First-principles data

| crystal | symmetry | case | theory | remark | defect formation enthalpy ΔHf [eV] |
|---|---|---|---|---|---|
| Ge₃Si₅ | Pmm2 | neutral antisite silicon on the germanium sublattice (site 2 of 3), supercell size: 32 atoms, chemical potential limit: Ge-rich | vdW-DF-C09 | doubtful: it includes the strain energy of another functional's geometry | -0.1 |
| WNbTe4 | - | neutral Nb vacancy in a sheet, 36-atom cell, from the pure elements | r²SCAN | - | 3.2 |
| TiSnSe₄ | P3̄m1 | neutral antisite tin on the titanium sublattice, 24-atom host supercell, chemical potentials taken from the elemental phases | revTPSS | doubtful: it includes the strain energy of another functional's geometry | 2.5 |
| Na₃PaF₈ | I4/mmm | neutral interstitial protactinium, 24-atom host supercell, chemical potentials taken from the elemental phases | SevenNet-l3i5 (machine-learned potential) | - | 1.1 |
| TaWSi₄ | Cmmm | neutral silicon vacancy (next to 5 Si, 3 Ta and 2 W), 36-atom host supercell, chemical potentials taken from the elemental phases | r²SCAN | - | 3.0 |
| Bi3Se4 | R-3m | neutral Bi-on-Se antisite (3-fold site), 28-atom cell, Bi-rich | r²SCAN+D3(BJ) | - | -0.4 |
| Li₆SiWS₈ | P4̄2m | neutral lithium vacancy (site 2 of 3), 32-atom host supercell, chemical potentials taken from the elemental phases | r²SCAN+D3(BJ) | - | 3.0 |
| Cu₄SbAs | P4mm | neutral copper vacancy (next to 1 As, 4 Cu and 4 Sb), 24-atom host supercell, chemical potentials taken from the elemental phases | GGA-PBEsol | doubtful | 0.1 |
| Sc₃In₂AlN₆ | P4mm | neutral indium vacancy (site 2 of 2), 48-atom host supercell, chemical potentials taken from the elemental phases | r²SCAN | - | 4.8 |
| Si₃CGe₂ | I4̄m2 | neutral carbon vacancy, 30-atom host supercell, chemical potentials taken from the elemental phases | GGA-PBE | doubtful: it includes the strain energy of another functional's geometry | 0.2 |
| hcp Ru | P63/mmc | neutral H interstitial, 36-atom cell, from the pure elements | GGA-PBEsol | - | 0.2 |
| TaWSSe₃ | P3m1 | neutral tantalum vacancy, 24-atom host supercell, chemical potentials taken from the elemental phases | PBE+D3(BJ) | - | 4.5 |
| GeSi₉ | R3m | neutral silicon vacancy (site 4 of 9), supercell size: 30 atoms, chemical potential limit: Si-rich | GGA-PBE | doubtful: it includes the strain energy of another functional's geometry | 3.2 |
| Al₇Te₁₀ | R32 | neutral lithium interstitial defect, supercell size: 34 atoms, chemical potential limit: Te-rich | LDA | doubtful: it includes the strain energy of another functional's geometry | -0.8 |
| InGa₂AlO₆ | Cm | neutral antisite aluminum on the gallium sublattice (6-fold site), 30-atom host supercell, chemical potentials taken from the elemental phases | GGA-PBE | doubtful: it includes the strain energy of another functional's geometry | -3.1 |
| Cu₃Al | P2₁/m | neutral copper vacancy (next to 1 Al and 11 Cu), supercell size: 32 atoms, chemical potential limit: Cu-rich | revPBE | doubtful: it includes the strain energy of another functional's geometry | 1.1 |
| CdZnSn₂O₆ | R3 | neutral cadmium vacancy, 40-atom host supercell, chemical potentials taken from the elemental phases | MACE-MPA-0+D3(BJ) (machine-learned potential) | - | 4.5 |
| InAs | - | neutral antisite arsenic on the indium sublattice, supercell size: 32 atoms, chemical potential limit: As-rich | r²SCAN | doubtful: it includes the strain energy of another functional's geometry | 1.3 |
| KLuS₂ | R3̄m | neutral potassium vacancy, 28-atom host supercell, chemical potentials taken from the elemental phases | WC | doubtful: it includes the strain energy of another functional's geometry | 3.4 |
| Ta2NbAl9 | C2/m | neutral Ta vacancy, 36-atom cell, from the pure elements | LDA | - | 2.0 |
| SnPtS₂Se₂ | P3m1 | neutral oxygen interstitial defect, 24-atom host supercell, chemical potentials taken from the elemental phases | PBE+D3(BJ) | - | -0.7 |
| Li₂TaNbO₆ | R3 | neutral oxygen vacancy (site 2 of 2), 40-atom host supercell, chemical potentials taken from the elemental phases | MACE-MPA-0 (machine-learned potential) | - | 5.1 |
| GeBrI | P3m1 | neutral bromine vacancy, 27-atom host supercell, chemical potentials taken from the elemental phases | LDA | doubtful: it includes the strain energy of another functional's geometry | 3.0 |
| CsRbB₂C₁₄ | Cm | neutral interstitial boron, 36-atom host supercell, chemical potentials taken from the elemental phases | revPBE | doubtful: it includes the strain energy of another functional's geometry | 5.6 |